Calculated properties

crystal  space group  theory  result
IrGaGe2  Cmcm  r2SCAN  ε″ (interband, 3 eV) 21; ε″ (interband, 5 eV) 15
La5NiSn2  Pbam  r2SCAN  ε″ (interband, 3 eV) 12; ε″ (interband, 5 eV) 7.6
Nd3Pt7Sb4  C2/m  r2SCAN  ε″ (interband, 3 eV) 17; ε″ (interband, 5 eV) 9.3
Sc4NSe2S  P2/m, monoclinic  r2SCAN  ε″ (interband, 0.5 eV) 37; ε″ (interband, 0.75 eV) 24; ε″ (interband, 1 eV) 15; ε″ (interband, 1.25 eV) 13; ε″ (interband, 1.5 eV) 12; ε″ (interband, 2 eV) 6.8